Simulation summary

- F3MoNa3O3 (R3): GGA-PBEsol formation energy -2.4 eV per atom
- Al4Nb3Ti (Pm): rSCAN N(E) within ~0.4 eV of E_F 0.584 states/eV per atom